Computed values

formula & space group & case & functional & remark & result & experiment \\
\hline
Sb2 Te3 & - & Sb$_\text{Te}^{0}$ defect (3-fold site) in a sheet, 45-atom supercell at -2% equibiaxial in-plane strain, antimony-rich environment & RPBE & doubtful: it includes the strain energy of another functional's geometry & ΔE$_f$ 0.57 eV & - \\
Al2 Ga4 N1 P5 & C2, No. 5 & Pb$_\text{Al}$ defect, 1/6 substitution & PET-OMAD-S (machine-learned potential) & - & substitution energy 2.62 eV & - \\
C5 Ge1 Si4 Sn2 & Cm, No. 8 & - & DFT-r2SCAN & - & mean density of states in a window of roughly ±0.4 eV centred on E$_F$ 0.099 states/eV per atom & - \\
InGa2AlO6 & Cm & - & SevenNet-0 (machine-learned potential) & - & θ$_D$ from the mean sound velocity 479.1 K & - \\
C15 ZrV$_2$ & Fd$\bar{3}$m, No. 227 & Hf$_\text{Zr}$ defect, 1/8 substitution & PET-OMat-S (machine-learned potential) & - & substitution energy -0.06 eV & - \\
(11$\bar{2}$0)-oriented C1 Nb1 Ta1 surface & P3m1, No. 156 & thickness t = 4.7 Å & rev-vdW-DF2 & - & electron work function 3.77 eV & - \\
TiHfCN & R3m & (11-20) surface, 4.7 Å film & DFT-PBEsol & - & specific surface energy 3.53 J m⁻² & - \\
(010)-oriented Rb2 S1 surface & Pnma, No. 62 & thickness t = 5.0 Å & SCAN & doubtful: it includes the strain energy of another functional's geometry & specific surface energy 0.21 J m⁻² & - \\
Ba1 Hf2 O6 Sn1 & P4/mmm, No. 123 & - & DFT-PBE & - & volume per atom 14.5 Å³ per atom & - \\
(001)-oriented Mg1 O1 surface & Fm$\bar{3}$m, No. 225 & thickness t = 10.4 Å & DFT-PBEsol & - & CBM depth below vacuum 1.27 eV & Mg1 O1 (Fm-3m): electron affinity 1.2 eV \\
ordered In$_{0.5}$Ga$_{0.5}$Se & Cm, No. 8 & sheet, 2L & PBE+D3(BJ) & - & calculated smallest direct gap 1.231 eV & - \\
ordered Hf$_{0.5}$Zr$_{0.5}$N & P4/mmm, No. 123 & - & PET-OMAD-S (machine-learned potential) & - & volume per atom 11.6 Å³ per atom & - \\
ordered AgBr$_{0.5}$Cl$_{0.5}$ & P4/mmm, No. 123 & - & DFT-PBE & - & density ρ 5.847 g/cm³; mean NN distance 2.850 angstrom; average distance between Cl and its 6 nearest neighbours 2.865 angstrom; average distance between Br and its 6 nearest neighbours 2.865 angstrom & - \\
Co3 Fe3 Mn2 & R$\bar{3}$m, No. 166 & - & PET-OMat-S (machine-learned potential) & - & elastic modulus C$_{44}$ 76.94 GPa; Γ-point frequency of the computational cell's topmost phonon branch 308.3 cm⁻¹; enthalpy of mixing ΔH$_{mix}$ from the R$\bar{3}$m end members MnFe$_3$ and MnCo$_3$ -42.84 meV per atom; Poisson's ratio (Hill) 0.275; longitudinal wave speed c$_L$ in a polycrystal 5.778 km s⁻¹; transverse elastic wave velocity in the polycrystal 3.220 km s⁻¹ & - \\
(100)-oriented ordered Ta$_{0.5}$Nb$_{0.5}$P surface & Imm2, No. 44 & thickness t = 8.3 Å & DFT (LDA) & - & electron work function 4.87 eV & - \\
Zr2NbMoC4 & C2/m & (010) surface, 6.4 Å film & DFT-PBE & - & specific surface energy 2.78 J m⁻² & - \\
ordered ZrS$_{1.5}$Te$_{0.125}$Se$_{0.375}$ & - & sheet & DFT-PBEsol & - & electron band mass 0.41 m0 & - \\
Al4 Ga1 In7 N12 & P3m1, No. 156 & v$_\text{Al}^{0}$ defect (site 1 of 2), 24-atom host supercell & PBEsol+D3(BJ) & - & total magnetization of the cell 2.958 μ_B; largest local magnetic moment (spin contribution) 0.480 μ_B & - \\
ordered In$_{0.6}$Ga$_{0.4}$P & I$\bar{4}$m2, No. 119 & - & DFT-PBE & - & lattice parameter a 4.075 angstrom; lattice parameter c 28.99 angstrom; density ρ 4.407 g/cm³; mean NN distance 2.487 angstrom; minimum interatomic distance 2.421 angstrom & - \\
ordered In$_{0.5}$Ga$_{0.5}$S$_{0.5}$Se$_{0.5}$ & R3m, No. 160 & - & HSE06@PBE & - & calculated band gap 1.36 eV & - \\
LiF & Fm-3m & neutral Li vacancy, 32-atom cell & DFT-PBE & - & total magnetization of the cell 1 μ_B; largest local magnetic moment (spin contribution) 0.079 μ_B & - \\
In4GaAs2Sb3 & Cm & Al substituting for In (site 3 of 4), 1 in 12 & DFT-r2SCAN & - & substitution energy -0.17 eV & - \\
Hf1 O6 Ru1 Sr2 & I4/m, No. 87 & - & DFT-PBE & - & mean density of states in a window of roughly ±0.4 eV centred on E$_F$ 0.293 states/eV per atom; DOS spin polarization near E$_F$ -71.36 %; largest local magnetic moment (spin contribution) 1.331 μ_B & - \\
Ga5 In1 P6 & P3m1, No. 156 & - & SevenNet-l3i5+D3(BJ) (machine-learned potential) & - & elastic modulus C$_{44}$ 28.79 GPa & - \\
Bi1 Na1 O6 Ti2 & C2/m, No. 12 & N$_\text{O}$ defect (3-fold site), 1/18 substitution & DFT-r2SCAN & - & total magnetization of the cell 1 μ_B; largest local magnetic moment (spin contribution) 0.326 μ_B & - \\
(11$\bar{2}$0)-oriented CuPt-ordered GaP$_{0.5}$As$_{0.5}$ surface & - & thickness t = 3.9 Å & DFT (LDA) & - & calculated smallest direct gap 1.837 eV & GaP0.5As0.5 (alloy, F-43m): smallest direct gap 2.04 eV (polycrystal, 1e+17 carriers per cm³, 300 K, electroreflectance) \\
(11$\bar{2}$0)-oriented ordered Sn$_{0.5}$Si$_{0.5}$C surface & P6$_3$mc, No. 186 & thickness t = 5.0 Å & DFT-PBE & - & mean NN distance 1.851 angstrom; slab thickness between the outermost nuclei 3.655 angstrom; minimum interatomic distance 1.631 angstrom & - \\
Al7 As12 Ga7 Sb2 & R3, No. 146 & well-separated dopants & LAK & - & calculated width of the largest electronic gap close to E$_F$ 1.539 eV; calculated energy of the lowest unoccupied state relative to the highest occupied state 1.539 eV & - \\
Sr2PdO3 & Immm & (010) surface, 7.9 Å film & CHGNet 0.3.0 (machine-learned potential) & - & specific surface energy 0.64 J m⁻² & - \\
Al3B2P5 & Imm2 & (100) surface, 3.6 Å film & HSE06@PBE & - & ionization potential 6.10 eV & - \\
(11$\bar{2}$0)-oriented Ir1 Ru1 surface & R$\bar{3}$m, No. 166 & thickness t = 4.0 Å & DFT-PBEsol & - & mean density of states in a window of roughly ±0.2 eV centred on E$_F$ 1.233 states/eV per atom & - \\
L12 FeNi$_3$ & - & - & DFT (LDA) & - & total magnetic moment per atom 1.20 μ_B/atom & saturation moment per atom 1.22 μB (single crystal, 300 K, atomically ordered, volume magnetization) \\